First-principles data

r²SCAN predicts that tetragonal Pt4Cu3Sb (I4/mmm) has a mean interband ε2 from 800 to 2500 nm of 21. r²SCAN gives La2RhPdP2 (P-6m2) an interband ε2 (0.5 eV) of 40, an interband ε2 (0.75 eV) of 24, an interband ε2 (1 eV) of 18, an interband ε2 (1.25 eV) of 16, an interband ε2 (1.5 eV) of 19 and an interband ε2 (2 eV) of 11. r²SCAN gives tetragonal Ni4InSn6 (I-42m) a plasma frequency of 4.37 eV, a rms Fermi velocity of 5.20 ×10⁵ m/s, a resistivity times mean free path of 14.6 ×10⁻¹⁶ Ω m², a lowest plasma frequency of 4.29 eV, a highest plasma frequency of 4.53 eV and a resistivity times mean free path along best axis of 13.9 ×10⁻¹⁶ Ω m². r²SCAN gives hexagonal Zr5TiZn3 (P6_3/mcm) an electrons per atom (filled shells, Zr 4d) of 3.4, a band centre from the Fermi level (filled shells, Zr 4d) of -1.37 eV, an electrons per atom (filled shells, Ti 3d) of 2.9, a band centre from the Fermi level (filled shells, Ti 3d) of -1.12 eV, an electrons per atom (filled shells, Zn 3d) of 9.9 and a band centre from the Fermi level (filled shells, Zn 3d) of -6.98 eV. r²SCAN gives tetragonal HfZrRh (I4mm) an interband ε2 (0.5 eV) of 79, an interband ε2 (0.75 eV) of 49, an interband ε2 (1 eV) of 29, an interband ε2 (1.25 eV) of 22, an interband ε2 (1.5 eV) of 24 and an interband ε2 (2 eV) of 28. r2SCAN+rVV10 predicts that Nb2TeS3 (Pm) has a hole mass (at 2° from a) of 2.4 m_e, a hole mass (along b) of 3.9 m_e and a hole mass (at 2° from the normal to the ab plane) of 23 m_e. r²SCAN gives tetragonal HfTiGe2Sb2 (P4mm) a plasma frequency of 4.19 eV, a rms Fermi velocity of 6.10 ×10⁵ m/s, a resistivity times mean free path of 18.1 ×10⁻¹⁶ Ω m², a lowest plasma frequency of 2.43 eV, a highest plasma frequency of 4.83 eV and a resistivity times mean free path along best axis of 13.8 ×10⁻¹⁶ Ω m². r²SCAN predicts that tetragonal Ca2Ir3PtGa4 (P-4m2) has a mean Bader basin volume (Ca) of 13.3 Å³, a mean Bader basin volume (Ir) of 25.6 Å³, a mean Bader basin volume (Pt) of 22.7 Å³ and a mean Bader basin volume (Ga) of 14.0 Å³. r2SCAN+rVV10 predicts that tetragonal CsTlI2 (P4/mmm) has a distance to the next valence band of 0.16 eV. r²SCAN gives hexagonal Hf4InGeN2 (P-6m2) (remark: metallic, and in good metals electrons carry most of the heat) an electronic thermal conductivity by Wiedemann Franz at 300 K of 22 W/(m K), a bulk over shear modulus of 1.84, a longitudinal sound speed of 4.87 km/s, a transverse sound speed of 2.73 km/s, a mean sound speed of 3.04 km/s, a Debye temperature of 360 K and a minimum lattice thermal conductivity of 0.91 W/(m K). r²SCAN predicts that orthorhombic AcInO3 (Pnma) has a mean electron mass of 0.36 electron masses. r²SCAN predicts that orthorhombic Ca3Ag2Al9 (Immm) has a shear modulus of 50.1 GPa, a Young's modulus of 120 GPa, a Poisson ratio of 0.20, a density of 3.43 g/cm³, a hydrostatic bulk modulus of 66.4 GPa and a universal anisotropy index of 0.21. r²SCAN gives rhombohedral BaPd2In (R-3m) (remark: metallic, and in good metals electrons carry most of the heat) a bulk over shear modulus of 2.55, a longitudinal sound speed of 3.29 km/s, a transverse sound speed of 1.67 km/s, a mean sound speed of 1.87 km/s, a Debye temperature of 188 K and a minimum lattice thermal conductivity of 0.42 W/(m K). r²SCAN predicts that LiDySe2 (R-3m) has a mean electron mass of 0.44 electron masses. r²SCAN predicts that hexagonal ordered Mg0.25Zn0.75 (P6_3/mmc) has a volume of 15.6 Å³ per atom. r²SCAN predicts that orthorhombic Na2PtS2 (Cmc2_1) has a distance to the next valence band of 0.00 eV.